When rock-salt calcium monosulfide is calculated with diffusion Monte Carlo on cohesion (with LDA's fixed nodes), the cohesive energy by diffusion Monte Carlo is 4.86 eV per atom. As measured, it has a cohesive energy of 222 kcal/mol (six-coordinate structure).
We ran DFT (r2SCAN) on SrV₃O₈ [Cm, No. 8] and found that its formation energy is -2.69 eV per atom.
When Sc₂SnC MAX phase is calculated with r2SCAN+rVV10, the shear modulus is 70.8 GPa and the Young's modulus is 173 GPa.
We ran DFT (r2SCAN) on a (101̄3)-oriented LaAlSi₂ surface [P3̄m1, No. 164] and found that its surface energy is 0.92 J/m².